Computed values

AgRuZrMg (space group P4mm) was studied in HSE, where its electronic DOS in a window of about ±0.2 eV centered on the Fermi energy equals 0.398 states/eV per atom and its average vF equals 5.259 10⁵ m/s.